Computed values

CaIr2O6 (P-31m) | PBEsol | volume: 12.7 Å³/atom
V5Pt (Cmmm, no. 65) | MACE-MPA-0 (machine-learned potential) | bulk modulus: 215 GPa
FeCo5Ge2 (I4/mmm) | MACE-MPA-0 (machine-learned potential) | formation energy: -0.07 eV/atom
K2TaNbO6 (Imm2) | WC | theoretical band gap: 1.98 eV [experimental value: KTa0.5Nb0.5O3 (alloy): band gap = 3.6 eV]
SrS3 (Aea2, no. 41) | PBEsol (remark: doubtful) | static dielectric constant: 12.6
beta-Si3N4, ε = -2.25% along [11-20], all other strain components zero | HSE06 | theoretical band gap: 5.68 eV [experimental value: unstrained Si3N4 (amorphous): band gap = 5.0 eV (approximate value)]
Sr2AuO2Br (R-3m, no. 166) | M08-HX | theoretical band gap: 6.21 eV
GaBNP (Pmc21), on the lattice of AlBNP | TASK | theoretical band gap: 0.57 eV
IrRu7 (Fm-3m, no. 225), same cell size and shape as IrPt7 | HSE03 | theoretical band gap: 0.00 eV
La2IrRh (Fm-3m, no. 225) | r²SCAN+D3(BJ)-ATM | volume: 22.7 Å³/atom
Ba2CuO2F2 (I4/mmm, no. 139) | PBEsol (remark: without LO-TO splitting) | highest zone-center phonon: 541 cm-1
RbKZn2Bi2 (P-3m1) | PET-OMat-S (machine-learned potential) | volume: 36.7 Å³/atom
RbKCd2As2 (P-3m1, no. 164) | HSE06 | theoretical smallest direct gap: 0.491 eV
VPt (P4/mmm), -2% biaxial strain in the (001) plane | r2SCAN | strain normal to the (001) plane: 1.415 %
RbSrMg4 (F-43m, no. 216) | MACE-MPA-0 (machine-learned potential) | volume: 33.6 Å³/atom
NaCsTe (F-43m, no. 216) | SevenNet-0 (machine-learned potential) (remark: without LO-TO splitting) | highest zone-center phonon: 78 cm-1